Calculated properties

We ran HSE06+D3 on magnesium cadmium iodide (Mg2CdI6) in C2/m, monoclinic and found that its shortest distance from Mg to its first shell of neighbours is 2.914 Å and its longest distance from Mg to its first shell of neighbours is 2.926 Å. We ran r2SCAN on Pt4Hf2Mg2SbAs3 in C2, monoclinic and found that its shortest distance from Mg to its first shell of neighbours is 2.663 Å and its longest distance from Mg to its first shell of neighbours is 3.103 Å. When magnesium manganese oxide (MgMnO2) in P21/m, monoclinic is calculated with r2SCAN, the shortest distance from Mg to its first shell of neighbours is 2.096 Å and the longest distance from Mg to its first shell of neighbours is 2.144 Å.